DFT results

oxygen vacancy in amorphous In–Ga–Zn–O (In:Ga:Zn = 1:1:2), 162-atom sample no. 8; r2SCAN + transition-state theory (remark: a learned potential made the glass; not checked against measurements; corrected for the glass's own relaxation); activation energy E_a for diffusion of the defect with charge +2 between 100 and 400 °C 0.96 eV; base-10 logarithm of the diffusivity prefactor D_0 in cm²/s in the +2 charge state, 100–400 °C -2.1
monoclinic HfO2(001) on amorphous SiO2, O atom (bonded to 4 Hf at 2.07 to 2.79 Å; 1.9 Å from the defect's centre; 2.2 Å into the monoclinic HfO2 from the interface) at an O vacancy (charge +2; 1.5 Å into the monoclinic HfO2 from the interface) in a stack; r2SCAN ΔSCF on HSE06 geometries (remark: atoms' shifts narrowly missed their lab check; one small model of the interface); ΔBE (O 1s, same atom, with defect minus without) 0.99 eV
amorphous SiO2 with 4.1 OH/nm², reaction O-H* + Hf(OiPr)4 → O-Hf(OiPr)3* + iPrOH (Hf(OiPr)4 = tetraisopropoxohafnium) at a full inhibitor layer of bis(dimethylamino)dimethylsilane (bound by SiMe2(NMe2)2 + H* → SiC4H12N* + C2H7N; 2.1 per nm²), less one molecule per cell,, 1.45 nm² cell, gas at 10 Pa; transition-state theory on HSE06-D3(BJ)//r2SCAN+rVV10 (remark: not checked against measurements; one patch of a glass that a learned potential made; the reference layer relaxed to a lower form; the separated products may be too high; the slab has a lower form; with estimated vibrations); Arrhenius activation energy for desorption of the gaseous product at 250 °C 0.78 eV; lg(k_des/s⁻¹) for gaseous product desorption, T = 250 °C 10.1
surface reaction cyclo[C(CH2CH3)CH2CH2CHCHCH](ads) → cyclo[C(CH2CH3)CH2CHCHCHCH](ads) + H(ads) on Mo(111); harmonic transition-state theory on RPBE//rev-vdW-DF2; log10 of the forward rate constant in s⁻¹ at 200 °C 9.9; log10 of the forward rate constant in s⁻¹ at 300 °C 10.5; log10 of the forward rate constant in s⁻¹ at 400 °C 10.8; log10 of the reverse reaction rate per site in s⁻¹ at unit coverages and 300 °C 7.5; common logarithm of the reaction probability per molecule striking the surface from the gas at 300 °C -1.4
HCl/SnO2(110) (rutile, 1.6 molecules nm⁻² adsorbed on the clean surface), 1.29 nm² cell; HSE06//r2SCAN+rVV10 (remark: sensitive to the slab's thickness); vacuum level offset between the modified and unmodified surfaces (modified minus unmodified), referenced to the bulk-like region of the slab -0.05 eV
Si(111) with a full layer of H, one on each top Si atom, etch step (*Si)3SiH + H2O(g) → (*Si)2SiH(OH) + *SiH (H2O breaking the Si-Si back bond), 1.15 nm² cell; r2SCAN+rVV10 (remark: not checked against measurements); binding energy of the reactant on the surface before reaction (negative if bound) -0.11 eV; ΔE from the separated reactants to the product 0.09 eV
a-InGaZnO4 (low density, 5.24 g/cc), O atom (bonded to 3 In; to 3 In and 1 Zn without the defect; 1.82 Å from the defect) at an O vacancy (charge +2; the missing O was bonded to 2 In and 1 Zn; nearest metals In at 2.0 Å, In at 2.1 Å, Zn at 2.3 Å, Ga at 3.1 Å and Zn at 3.2 Å); LAK on r2SCAN geometries (remark: such values missed their lab check; a learned potential made the glass; includes a lasting rearrangement of the glass); C_Q(¹⁷O) 4.61 MHz
amorphous In-Ga-Zn oxide (In:Ga:Zn = 3:1:2), Ga atom (bonded to 4 O; 2.94 Å from the defect) at an O vacancy (charge 0; the missing O was bonded to 2 In and 1 Ga; nearest metals In at 1.5 Å, In at 1.6 Å, Ga at 2.9 Å, Ga at 3.1 Å and In at 3.4 Å); r²SCAN (remark: such values missed their lab check; a learned potential made the glass; it may ionize in a larger cell; includes a lasting rearrangement of the glass); ⁷¹Ga quadrupole coupling constant (C_Q) 16.0 MHz; quadrupolar asymmetry 0.08
C (space group Fd-3m), Be on C's site, charge -2, no free-carrier scattering, 1e20 defects/cm³; r2SCAN + T-matrix and Boltzmann transport (remark: this method missed its lab check on dopants that give free carriers); lattice thermal conductivity κ_L at 300 K for a boundary mean free path of 20 nm 71.0 W m-1 K-1; lattice thermal conductivity κ_L at 300 K for a boundary mean free path of 100 nm 238 W m-1 K-1; lattice thermal conductivity κ_L at 300 K for a boundary mean free path of 1000 nm 688 W m-1 K-1
amorphous InGaO_x (In/Ga = 2/1), O atom (bonded to 2 In and 2 Ga; 2.58 Å from the defect) at an O vacancy holding two H (charge +2; as one H on metal and a hydroxyl; the missing O was bonded to 3 In and 1 Ga; nearest metals In at 2.1 Å, Ga at 2.1 Å, In at 2.4 Å, In at 2.6 Å and In at 3.3 Å); LAK on r2SCAN geometries (remark: such values missed their lab check; a learned potential made the glass); C_Q(¹⁷O) -3.17 MHz
Hf(NEt2)4 adsorbed on Ru(0001), with a quarter layer of O in hcp hollows (2×2), coverage 0.57 per nm², intact; rev-vdW-DF2 (remark: not checked against measurements); E_ad (negative values indicate attraction to the surface) -2.59 eV
C54 TiSi2(001) with one adsorbed Si atom per cell, 157 Å² surface cell, with a the shortest axis and c the longest; LAK + Boltzmann transport (remark: the same calculation in r2SCAN missed its lab check on pure metals; the bare face reconstructs in this cell); drift-momentum loss fraction 1 − p on electron scattering (specular = 0) 0.459; one surface's contribution to (ρ − ρ_0)d in a thick film, averaged over all current directions 7.51 μΩ cm nm; resistivity increase due to surface scattering times film thickness, per surface, for thick films carrying current along [100] 7.60 μΩ cm nm; resistivity increase due to surface scattering times film thickness, per surface, for thick films carrying current along [010] 7.43 μΩ cm nm; per-defect diffuse scattering cross section 30.1 Å²; increase in ρt over the clean surface, normalized to 1 defect per nm² 4.92 μΩ cm nm
amorphous In-Ga-Zn oxide (In:Ga:Zn = 2:1:2), In atom (neighbours O at 2.13, 2.19, 2.22, 2.22, 2.39 and 2.53 Å; nearest metal Zn at 2.92 Å; 4.74 Å from the defect) at interstitial H (charge 0; as H on metal; nearest metals Zn at 1.7 Å, Ga at 2.0 Å, In at 2.9 Å, In at 3.0 Å and Ga at 3.2 Å); HSE06 on r2SCAN geometries (remark: a learned potential made the glass; the structure isn't a minimum in HSE06; this method's Ga and In couplings were 30 to 70% too small in two measured radicals; the isotropic part lacks core polarization; this form is never the stable one in HSE06); isotropic part of the ¹¹⁵In hyperfine tensor -42.3 MHz; principal value of A(¹¹⁵In) with the smallest magnitude -38.1 MHz; ¹¹⁵In hyperfine coupling tensor principal component (intermediate in magnitude) -44.3 MHz; principal value of A(¹¹⁵In) with the largest magnitude -44.6 MHz
bare W(110), reaction [C5H4N]* + Hf(MeCp)2Me(OMe) → Me* + [C5H4N]Hf(MeCp)2(OMe)* (Hf(MeCp)2Me(OMe) = methoxo(methyl)bis(methylcyclopentadienyl)hafnium) at a full inhibitor layer of pyridine (bound by pyridine → C5H4N* + ½ H2; 4.7 per nm²), 1.48 nm² cell, gas at 10 Pa; transition-state theory on rev-vdW-DF2//r2SCAN+rVV10 (remark: not checked against measurements; from a constrained structure, not a true saddle; the final products' energy is unknown; with estimated vibrations); lg(r_net / s⁻¹) per site, competing pathways excluded, T = 150 °C -46.9; lg(r_net / s⁻¹) per site, competing pathways excluded, T = 250 °C -38.9; lg(r_net / s⁻¹) per site, competing pathways excluded, T = 350 °C -33.5
gadolinium-doped tetragonal ZrO2 (space group P42/nmc) with Gd on 6.25% of its cation sites and compensating vacancies on 1.56% of its O sites, clamped to the polar phase's (001) plane at 0% biaxial strain, in its own lowest orientation, one quasi-random Zr30Gd2O63 cell; GGA-PBEsol (remark: the same calculation in r2SCAN+rVV10 missed its lab check); tr(ε^S)/3 (static, relative) 50.8; strain-clamped static relative permittivity normal to the film, fourfold axis perpendicular to the film normal 66.1; ε_min^S (static, smallest principal value) 21.8; intermediate principal clamped static permittivity ε^S 58.7; ε_max^S (static, largest principal value) 71.9
cleavage of HCO* into CO* and H* on Rh(111) with 6.0 CO per nm² preadsorbed, 1.01 nm² cell; rev-vdW-DF2; length of the breaking C-H bond in the transition state 1.19 Å; absolute value of the transition-state imaginary frequency, frozen slab 351 cm⁻¹; total net Bader charge of the adsorbed species in the TS geometry -0.27 e; zero-point energy contribution to the forward activation barrier -0.10 eV
an O dangling bond (backed by one Ge) near the interface of GeO2 on Ge(001), 5.0 Å into the amorphous GeO2 from interface 2, total charge 0, reaction: O-H + H′2 → O-H′ + HH′; RPBE + transition-state theory with a kT/h prefactor (remark: one path at one site in one model; not checked against measurements); decadic logarithm of the forward rate constant in 1/s, corrected for zero-point energy, at 125 °C -21.5; decadic logarithm of the forward rate constant in 1/s, corrected for zero-point energy, at 400 °C -7.2; log10 k_r (s⁻¹, ZPE-corrected, T = 125 °C) -21.5; log10 k_r (s⁻¹, ZPE-corrected, T = 400 °C) -7.2
elementary step *SiHN(C(CH3)(NCH3))(CH3) → *SiN(C(CH3)(NCH3))(CH3) + *H over NiSi2(111) (Si-terminated); rev-vdW-DF2 (remark: not checked against measurements); reaction energy E_rxn, non-interacting separate adsorbates 0.05 eV
niobium metal (space group Im-3m, No. 229), free-standing (110) nanofilm (thickness 0.23 nm), 1 atomic layer, 300 K, current along [001]; r²SCAN (remark: not checked against measurements); Sharvin conductance per width G_Sh/W at a Fermi-level offset of -0.2 eV 7.65 G₀/nm; Sharvin conductance per width G_Sh/W at a Fermi-level offset of -0.1 eV 7.77 G₀/nm; Sharvin conductance per width G_Sh/W at a Fermi-level offset of +0.1 eV 8.23 G₀/nm; Sharvin conductance per width G_Sh/W at a Fermi-level offset of +0.2 eV 8.57 G₀/nm
amorphous Si3N4 with 4.3 NH2 and 4.3 NH per nm², reaction Ru(tmm)(CO)3 → Ru(tmm)(CO)2* + CO (Ru(tmm)(CO)3 = tricarbonyl(trimethylenemethane)ruthenium) at a full inhibitor layer of butylamine (bound by BuNH2 → C4H11N*; 1.7 per nm²), less one molecule per cell,, 1.16 nm² cell; HSE06-D3(BJ)//r2SCAN+rVV10 (remark: not checked against measurements; its edge-sharing tetrahedra may be unusually reactive; one patch of a glass that a learned potential made; other bonds change too; the slab has a lower form); reaction energy from the separated reactants to the adsorbed products -0.10 eV; overall energy change of reaction from isolated reactants to isolated products 0.16 eV
LaNiSi (space group I41md, No. 109), r2SCAN structure; r2SCAN with spin–orbit coupling + Boltzmann transport with a constant mean free path (remark: not checked against measurements); [ρ(B) − ρ(0)]/ρ(0) (orbital, B ⊥ J, mean of three axes, Bλ = 100 T nm) 1.2 %; [ρ(B) − ρ(0)]/ρ(0) (orbital, B ⊥ J, mean of three axes, Bλ = 1000 T nm) 34 %; longitudinal orbital MR (three-axis average, field × mean free path = 100 T nm) 0.40 %; longitudinal orbital MR (three-axis average, field × mean free path = 1000 T nm) 8.6 %
wurtzite ZnO with Mn on 8.33% of the cation sites, stress-free, one quasi-random Zn44Mn4O48 cell; HSE (remark: this method missed its lab check); computed E_gap (counting any defect levels) 1.64 eV
gas-phase DEA pathway from Mo(CO)2(NO) to the fragment anion NO⁻ and its neutral counterpart Mo(CO)2; ωB97M-V//ωB97X-D3(BJ) (remark: not checked against measurements; unsure, as CCSD(T) disagrees; a ground state's spin is unsure); thermodynamic threshold energy at 0 K 2.34 eV
homogeneous gas-phase protolytic reaction between SiH2Cl2 and HCOOH producing SiHCl2OCHO and H2; ωB97M-V//ωB97X-D3(BJ) (remark: this method missed its lab check on activation energies); ΔH‡(298 K) relative to separated reactants on the singlet surface 89.6 kJ mol⁻¹
clean (111) surface of copper, O atom (bonded to C, and to Cu of the surface) of intact adsorbed HCOOH, coverage 1.14 per nm²; PBEsol ΔSCF on r2SCAN+rVV10 geometries; oxygen 1s electron binding energy below the Fermi level after calibration against a single experimental peak 532.23 eV
free-standing (100) film of 6 cation layers cut from body-centred tetragonal (P42/mnm) AlN, indexed on a 5.3 × 5.3 × 3.1 Å cell, bare; HSE06 on r2SCAN+rVV10 geometries (remark: not checked against measurements; the k-mesh can miss a band edge); electron affinity from the bulk CBM, averaged over both surfaces 1.43 eV
fluorinated α-Al2O3(0001) with 15.3×10¹⁴ F/cm², reaction Al* + 3 F* + Ga(NMe2)3(g) → Al vacancy + AlF2(NMe2)(g) + GaF(NMe2)2(g) at a top Al atom (originally bonded to 3 O and 3 F), 1.37 nm² cell; RPBE//r2SCAN+rVV10 (remark: r2SCAN+rVV10 missed its lab check on which materials etch); energy of the overall reaction per atom removed 2.46 eV
the gas-phase reaction V(NiPr2)4 → V(NHiPr)(NiPr2)3 + propene; ωB97M(2)//PBE0-D3(BJ) (remark: not checked against measurements); reaction enthalpy ΔH_r at T = 298 K 25.7 kJ mol⁻¹
CH3/γ-TiAl(110) (Al-terminated); rev-vdW-DF2; d_min(C–Al), adsorbate C to surface Al 2.00 Å; d_C–H of the adsorbed species 1.10 Å
the gas-phase dissociative ionization e⁻ + Si(O)HMe → Si(O)Me⁺ + H + 2 e⁻; ωB97M-V//ωB97X-D3(BJ) (remark: not checked against measurements); thermodynamic threshold energy at 0 K 11.67 eV
gas-phase dissociation 4-NCC6H4NH2⁻ → C6H6N (SMILES Nc1cc[c]cc1) + CN⁻, parent molecule: 4-aminobenzonitrile; ωB97M-V//ωB97X-D3(BJ) (remark: not checked against measurements; more diffuse functions might bind the anion more; the ion is at best metastable; a dipole-bound anion wouldn't show in this basis); ΔE_diss(0 K) 1.78 eV
the gas-phase reaction AlH3(NEtMe2) + HF → AlH2F(NEtMe2) + H2; transition-state theory on ωB97M(2)//PBE0-D3(BJ) (remark: not checked against measurements; the reactants first form a complex; the barrier from the reactants' complex may be much higher); log10 of the pseudo-first-order rate coefficient (s⁻¹) at 200 °C under 100 Pa of the co-reactant 1.8; log10 of the pseudo-first-order rate coefficient (s⁻¹) at 300 °C under 100 Pa of the co-reactant 1.9; log10 of the pseudo-first-order rate coefficient (s⁻¹) at 400 °C under 100 Pa of the co-reactant 1.9